Simulation summary

r²SCAN run on Ca5Ge2P6 (space group Pbam) finished: average Bader volume per Ca atom = 13.8 Å3, average Bader volume per Ge atom = 17.1 Å3, average Bader volume per P atom = 31.3 Å3
r²SCAN run on Fe3Pd (space group P4/mmm) finished: ρλ along the worst axis = 10.7 ×10⁻¹⁶ Ω m², charge-current spin polarization P_j = 67 %